Calculations on V2MnCo3Ga2 (Pn-3m) with r²SCAN yield an energy of the cheapest swap of two unlike atoms of 0.01 eV.
Calculations on Zr2GaN (P6_3/mmc) with r²SCAN yield an energy of the cheapest swap of two unlike atoms of 4.14 eV.
With r²SCAN, we obtain for BaBi3 (C2/m) an energy of the cheapest swap of two unlike atoms of 1.48 eV.
Calculations on BaCu2GeS4 (P3_121) with r²SCAN (remark: another defect is cheaper) yield an energy of the cheapest swap of two unlike atoms of 2.52 eV.
With r2SCAN+rVV10, we obtain for CdAlSbTe (R3m) an energy of the cheapest swap of two unlike atoms of 0.34 eV.
Calculations on Mn3Fe3Si2 (R3m) with r²SCAN yield an energy of the cheapest swap of two unlike atoms of 0.00 eV.
Calculations on La2BiTe (I4_1/amd) with r2SCAN+rVV10 yield an energy of the cheapest swap of two unlike atoms of 0.05 eV.
Calculations on BaZrN2 (P4/nmm) (elements: metals) with LDA yield an energy of the cheapest swap of two unlike atoms of 2.64 eV.
With r²SCAN, we obtain for In2TeSe4 (I4/m) (elements: metals) an energy of the cheapest swap of two unlike atoms of 2.04 eV.
Calculations on ScIr6Si4 (P-6m2) with r²SCAN yield an energy of the cheapest swap of two unlike atoms of 3.39 eV.
With r²SCAN, we obtain for Ba2ZnAs2 (Ibam) (remark: another defect is cheaper) an energy of the cheapest swap of two unlike atoms of 3.33 eV.
Calculations on LaCu4AsP2 (P4/nmm) with r²SCAN yield an energy of the cheapest swap of two unlike atoms of 2.17 eV.